Calculated properties

an adlayer of N(CH3)2 on Si-terminated tetragonal MoSi2(112), 1.24 nm² cell
functional: optB88-vdW//rev-vdW-DF2
remark: not checked against measurements; the surface itself rearranges; a forced packing, past saturation
mean formation energy per adsorbate (7.3 per nm², against CH4(g), NH3(g) and H2(g)): 1.79 eV

amorphous InGaZnO4, In atom (bonded to 5 O; 3.36 Å from the defect) at interstitial H (charge +1; as a hydroxyl; nearest metals Ga at 2.3 Å, Zn at 2.5 Å, Zn at 2.5 Å, In at 2.6 Å and Zn at 2.7 Å)
functional: LAK on r²SCAN geometries
remark: such values missed their lab check, which had only other elements; a learned potential made the glass
quadrupole coupling C_Q of ¹¹⁵In: 229 MHz

electron-impact fragmentation of SnF4(NH3) gas into the anion SnF4⁻ and the cation NH3⁺
functional: B2GP-PLYP-D3(BJ)//ωB97X-D3(BJ)
remark: not checked against measurements
thermochemical threshold energy at 0 K: 8.77 eV

zinc telluride (space group F-43m, no. 216), Se_Te at the (111) intrinsic stacking fault, charge 0
functional: r2SCAN
Bader charge of Se (on the site nearest the fault plane): -0.84 e
distance from Se to its nearest atom (on the site nearest the fault plane): 2.509 Å
Bader charge of Se (far from the fault): -0.83 e
distance from Se to its nearest atom (far from the fault): 2.506 Å
relaxation volume (far from the fault): -12.5 Å³